Calculated properties

BEEF-vdW on rescaled rev-vdW-DF2 geometries run on outward diffusion of F at the Al-terminated γ-TiAl(110) surface, indices of the four-atom cell, 1.5 F atoms/nm², from its most stable site up to 2.15 Å deep to that on the surface (remark: not checked against measurements) finished: overall barrier height excluding zero-point energy = 0.44 eV
r2SCAN+rVV10 run on β-phase ZrF4(100), ligand transfer F* + BCl3 → Cl* + BFCl2, which hands Cl to a top Zr atom (originally bonded to 6 F; already with 2 Cl in place of as many F), surface area of 1.54 nm² per cell (remark: this method missed its lab check on barriers; includes a rearrangement after desorption) finished: largest cumulative energy rise from any state to a later one on the reaction and desorption pathway = 0.90 eV
rev-vdW-DF2 run on outward migration of boron at Ru(0001), boron at 1.7 atoms/nm², resurfacing from the most favorable site at most 2.15 Å deep to the most favorable surface site (remark: not checked against measurements) finished: overall barrier height excluding zero-point energy = 1.11 eV, zero-point energy correction to the barrier = 0 eV, rate prefactor ν at 300 °C = 5.9e+12 s⁻¹
rev-vdW-DF2//r2SCAN+rVV10 run on α-cristobalite SiO2(101) with 4.9 single silanols per nm², reaction O-SiMe3* + ZrCp(NMe2)3 → O-Zr(C5H5)(NMe2)2* + SiMe3(NMe2) (inhibitor's displacement; following O-H* + SiMe3(NMe2) → O-SiMe3* + HNMe2; the grafted Si is bonded to one O of the surface), 1.63 nm² cell (remark: not checked against measurements; a lower path may exist; includes a rearrangement after desorption) finished: max(Ej − Ei) over all states i and later states j of the reaction path, including the desorbed state = 2.27 eV
HSE06-D3(BJ)//r2SCAN+rVV10 run on HfO2(001) in the monoclinic phase, hydroxylated with 7.6 bridge-site OH per nm², etch step *Hf + *OH + HCl(g) + H2O(g) → *Hf-Cl + H2O(g) + H2O(g) (HCl turning OH into H2O, with H2O as the proton's relay), surface area of 1.06 nm² per cell (remark: not checked against measurements; a better way to the gas may need less; no saddle was found) finished: largest cumulative energy rise from any state to a later one on the reaction and desorption pathway = 1.90 eV
rev-vdW-DF2//r2SCAN+rVV10 run on Si0.5Ge0.5(100)-(2×1):H surface (one H per dimer atom), reaction Si-H* + Ti(OiPr)4 → Si-Ti(OiPr)3* + iPrOH (ligand exchange on a hydrogen-ended surface), A = 1.22 nm² per surface cell (remark: not checked against measurements; one random arrangement of the alloy) finished: max(Ej − Ei) over all states i and later states j of the reaction path, including the desorbed state = 1.13 eV
r2SCAN+rVV10 on rescaled rev-vdW-DF2 geometries run on inward F diffusion at stepped Mo(321), 1.8 F/nm², most stable site at depth ≤ 2.15 Å → most stable site at 2.15–4.3 Å depth (remark: not checked against measurements; a host atom moved far off its site) finished: overall barrier height excluding zero-point energy = 0.74 eV
ωB97M-V//r2SCAN+rVV10 run on hydroxylated hexagonal La2O3(0001) with a surface OH concentration of 10.0 × 10¹⁴ cm⁻², reaction O-H* + Ta(NtBu)(NEt2)3 → O-Ta(NtBu)(NEt2)2* + HNEt2 (first ligand exchange), A = 1.20 nm² per surface cell (remark: r2SCAN+rVV10 missed its lab check on barriers; crowded by its periodic images; includes a rearrangement after desorption) finished: max(Ej − Ei) over all states i and later states j of the reaction path, including the desorbed state = 0.47 eV
RPBE on rescaled rev-vdW-DF2 geometries run on outward diffusion of O at the Si-terminated MnP-type RhSi(011) surface, axes b < a < c, 1.3 O atoms/nm², from its most stable site 2.15 to 4.3 Å deep to that up to 2.15 Å deep (remark: not checked against measurements; a whole plane shifted sideways, so it may depend on the slab's size) finished: overall barrier height excluding zero-point energy = 0.16 eV
r2SCAN+rVV10 run on W(110) bearing 0.9 terrace O per nm², etch step *W + *O → WO(g) (the W is an adatom, and takes O from the terrace), surface area of 1.13 nm² per cell (remark: not checked against measurements; a higher saddle may lie on the way; its electronic state is in doubt) finished: largest cumulative energy rise from any state to a later one on the reaction and desorption pathway = 7.34 eV
rev-vdW-DF2 run on outward diffusion of H at the Al-terminated RuAl(100) surface, 1.4 H atoms/nm², from its most stable site 2.15 to 4.3 Å deep to that up to 2.15 Å deep (remark: not checked against measurements) finished: overall barrier height excluding zero-point energy = 0.23 eV, zero-point energy correction to the barrier = -0.06 eV, rate prefactor ν at 300 °C = 1.1e+13 s⁻¹
rev-vdW-DF2//r2SCAN+rVV10 run on α-AlF3(01-12) at its fivefold site, ligand transfer F* + BCl3 → Cl* + BFCl2, which hands Cl to a top Al atom (originally bonded to 5 F), 1.92 nm² cell (remark: r2SCAN+rVV10 missed its lab check on barriers; a lower path may exist; the ligand ends on another atom; the saddle may be that of another motion) finished: largest cumulative energy rise from any state to a later one on the reaction and desorption pathway = 0.60 eV